Calculated properties

RaAu<sub>2</sub> intermetallic (P6/mmm) | r²SCAN with the coupling to phonons | electronic specific heat coefficient γ calculated with r2SCAN: 2.28 mJ/(mol K²)
Ag1 Ba2 Cl2 O2 (I4/mmm) | r²SCAN with the coupling to phonons | electronic specific heat coefficient γ calculated with r2SCAN: 2.08 mJ/(mol K²)
Nb<sub>2</sub>Se (niobium selenide) (P4/nmm) | r²SCAN with the coupling to phonons | electronic specific heat coefficient γ calculated with r2SCAN: 8.55 mJ/(mol K²)
RbIrAs (rubidium iridium arsenide) (P4/nmm) | r²SCAN with the coupling to phonons | electronic specific heat coefficient γ calculated with r2SCAN: 4.70 mJ/(mol K²)
ScMo<sub>2</sub>B<sub>6</sub> (scandium molybdenum boride) (R-3m) | r²SCAN with the coupling to phonons | electronic specific heat coefficient γ calculated with r2SCAN: 11.58 mJ/(mol K²)
Y<sub>2</sub>AlSi<sub>3</sub> (yttrium aluminum silicide) (Imm2) | r²SCAN with the coupling to phonons | electronic specific heat coefficient γ calculated with r2SCAN: 8.23 mJ/(mol K²)
ZrAl2B4 (Immm) | r²SCAN with the coupling to phonons | electronic specific heat coefficient γ calculated with r2SCAN: 5.85 mJ/(mol K²)
LuYAu<sub>2</sub> intermetallic (Fm-3m) | r²SCAN with the coupling to phonons | electronic specific heat coefficient γ calculated with r2SCAN: 7.16 mJ/(mol K²)